Computed values

* V₆FeGa (space group No. 200): DFT-r2SCAN Curie temperature (Tc) 95 K, spin-wave stiffness 1050 meV Å², exchange stiffness parameter 2.8 pJ/m
* FeTiTe (space group F-43m): HSE06 + SOC thermopower of the undoped material at 900 K assuming DOS-proportional scattering 798 μV/K
* Sc₄Co₂IrCu (space group No. 166): r2SCAN + SOC anisotropy energy E_ani 0.16 meV per magnetic atom
* Ir₆Al₂B (space group No. 225), Mössbauer signal from 193Ir nuclei: DFT-r2SCAN electric quadrupole splitting at the iridium nucleus -2.18 mm/s, EFG Vzz (Ir) -14.1 ×10²¹ V/m², Ir quadrupolar asymmetry parameter ηQ 0.00
* Y₂SiBr₂ (space group No. 166): r2SCAN+rVV10 shifted to the HSE06 gap direct absorption coefficient at 589 nm 35 per μm
* K₃Cd₂SbO₆ (space group No. 12), W dopant on a Sb site (W_Sb), growth conditions most conducive to defect formation: r2SCAN with HSE06 band edges (remark: further charges may be stable) formation energy in the +1 charge state with the Fermi level at the valence band maximum -1.38 eV, formation energy in the 0 charge state with the Fermi level at the valence band maximum 1.59 eV
* Ir₂MoGa (space group No. 123): DFT-r2SCAN EFG Vzz (Ir) 12.7 ×10²¹ V/m², Ir quadrupolar asymmetry parameter ηQ 0.00, unsigned quadrupole coupling constant (QCC) of Ir 251 MHz, highest Ir NQR frequency 126 MHz
* Mn₃Co (space group No. 139): DFT-r2SCAN CIELAB red-green coordinate a* -1, CIELAB b* (+ yellow, − blue) -3, CIELAB chroma C* 3
* Ba3(BO3)As (space group P63/mmc), La on Ba's site, site 2b at 0 0 0.25, in the growth that favours it most: r2SCAN with HSE06 band edges (remark: further charges may be stable) formation energy in the +1 charge state with the Fermi level at the valence band maximum -0.94 eV, formation energy in the 0 charge state with the Fermi level at the valence band maximum 1.29 eV
* Ca₃Au₂Si₃ (space group No. 63): DFT-r2SCAN EFG Vzz (Au) 50.8 ×10²¹ V/m², Au quadrupolar asymmetry parameter ηQ 0.09, unsigned quadrupole coupling constant (QCC) of Au 672 MHz, highest Au NQR frequency 336 MHz
* K₂Co(H₂P₂O₇)₂·2H₂O (space group No. 2), temp. 300 K: r2SCAN+U heat-capacity-weighted anharmonic phonon linewidth as a percentage of frequency 4.4
* Pd₅Pt₄Au (space group No. 123): DFT-r2SCAN spin-wave stiffness 268 meV Å², exchange stiffness parameter 1.8 pJ/m
* Ba₃Zr₂S₇ (space group No. 139): r2SCAN + SOC (remark: The undoped crystal's own electrons and holes change the coefficient by 10 μV/K or more up to 10¹⁸ per cm³ at 600 K and up to 10¹⁹ at 900 K, and the second set's often at heavier doping and lower temperature too. Those values, of which some even have their sign reversed, hang on the gap, and on giving electrons and holes the same relaxation time. r2SCAN usually makes a gap too narrow. HSE06 gives these bands a gap of 1.24 eV) ratio of c-axis electrical conductivity to relaxation time at 600 K without doping 0.00080 ×10¹⁸ per Ω m s, ratio of c-axis electrical conductivity to relaxation time at 900 K without doping 0.013 ×10¹⁸ per Ω m s
* amorphous HfO2, Cu on Hf's site, mean over sites: DFT-HSE06 (remark: this method missed its lab check; a learned potential made the glass) -2 → -3 charge transition level above the valence band top, atoms fixed in the relaxed structure of charge state -2 5.05 eV, vertical charge transition level below the CBM, charge -2 to -3 0.57 eV, -3 → -2 charge transition level above the valence band top, atoms fixed in the relaxed structure of charge state -3 1.98 eV, vertical charge transition level below the CBM, charge -3 to -2 3.64 eV
* V₂FeGe (space group No. 40): r2SCAN + SOC orbital moment μL of Fe for spins parallel to the c axis 0.044 μB, Fe orbital moment for magnetization along the b axis 0.044 μB
* ZnTi₂O₂(PO₄)₂ (space group No. 43): DFT-r2SCAN single-axis rms displacement u_rms (Zn, 298 K) 0.108 angstrom, single-axis rms displacement u_rms (Ti, 298 K) 0.074 angstrom, single-axis rms displacement u_rms (P, 298 K) 0.078 angstrom, single-axis rms displacement u_rms (O, 298 K) 0.107 angstrom